Calculated properties

With HISS, we obtain for O vacancy with added N near the amorphous Al2O3/amorphous InGa3Zn2O8 interface (0.3 Å into the a-InGa3Zn2O8 from interface 1) (remark: one site in one model; a metastable level in HSE06; the same calculation in HSE06 missed its lab check) a transition level above valence band of amorphous InGa3Zn2O8 (+1/0) of 2.67 eV.